PBE predicts that CoRuCu (I4mm) has a ħω_p,c of 4.259 eV, a direction-averaged ρλ of 6.606 10⁻¹⁶ Ω m², a product of resistivity and electron mean free path in the ab plane of 5.689 10⁻¹⁶ Ω m² and a bulk resistivity × MFP, c direction of 9.751 10⁻¹⁶ Ω m².